DFT results

r²SCAN run on Ni8CuB2 (space group C2/m) finished: number of 3d electrons per nickel atom in filled states = 8.8, EF-referenced center of mass of the occupied Ni 3d partial DOS = -1.93 eV, number of 3d electrons per copper atom in filled states = 9.7, EF-referenced center of mass of the occupied Cu 3d partial DOS = -2.93 eV, number of 2p electrons per boron atom in filled states = 2.8, EF-referenced center of mass of the occupied B 2p partial DOS = -4.74 eV